| formula | system | method | remark | result |
|---|---|---|---|---|
| [Ag(C2H4NO2)(H2O)3] in water | distorted seesaw, singlet, ligand bound by 1 amine N; ligand, in any protonation state: glycinate | B3LYP-D4/C-PCM with no outer waters | - | r(O–H) for the most positive H 0.972 Å; ZPE 369.8 kJ/mol; coordination number of silver 4 |
| [Cu(NH3)(H2O)2]⁺ dissolved in water | distorted T-shaped, singlet | ωB97M-V/SMD//B3LYP-D4 with no outer waters | - | Wiberg bond index between Cu and coordinated ammonia 0.27; Cu–Ow Wiberg bond index (min) 0.06; largest Cu–O(water) Wiberg bond index 0.17 |
| polar orthorhombic Hf0.5Zr0.5O2 (space group 29) with cation-site Sb at 12.5% and compensating O vacancies on 3.12% of the O sublattice | fully relaxed, one Hf14Zr14Sb4O62 SQS, uniform shift-across (SA) switching path through Pbcm, O passing through the cation planes | HSE06 on r²SCAN+rVV10 geometries | - | calculated energy band gap (at the transition state) 3.36 eV |
| I2* ⟶ 2 I* on Al3Ti(110) with Al termination | - | RPBE//rev-vdW-DF2 | no saddle, as the path falls straight to the products; a reactant or product has no intact minimum | energy of the highest point on the proposed path relative to the gas-phase reactant -1.91 eV |
| gas-phase reaction Te(OtBu)2 + H2O → Te(OH)(OtBu) + tBuOH | - | transition-state theory on ωB97M(2)//ωB97M-V | not checked against measurements; the barrier from the reactants' complex may be much higher | log10 of the effective first-order rate constant in s⁻¹ for 100 Pa of coreactant at 200 °C -4.9; log10 of the effective first-order rate constant in s⁻¹ for 100 Pa of coreactant at 300 °C -3.7; log10 of the effective first-order rate constant in s⁻¹ for 100 Pa of coreactant at 400 °C -2.8 |
| polar orthorhombic (Pca21) ZrO2 with Sr on 3.12% of the cation sites and Ta on 6.25% of the cation sites | stress-free, one quasi-random Zr29Ta2SrO64 cell, single domain, axis 1 the long one and 3 along the polarization as counted from fluorite | HSE | not checked against measurements | elastic stiffness C44 87 GPa; elastic stiffness C55 79 GPa; elastic stiffness C66 117 GPa |
| surface step CH3C(O)NCH2* + O* → CH3C(O)NCH* + OH* on the (111) face of rhodium | - | rev-vdW-DF2 | not checked against measurements | energy of reaction with all species adsorbed separately 0.38 eV |
| gaseous InClBr | name: bromochloroindium | CCSD(T)//ωB97X-D3(BJ) | not checked against measurements | ionisation energy (vertical) 8.87 eV; IE_ad 7.96 eV; vertical electron affinity EA_v 2.78 eV; adiabatic EA 3.36 eV; VDE of the anion 3.77 eV |